SnSi5C6 in P31m / DFT (PBEsol) / formation energy: -0.07 eV per atom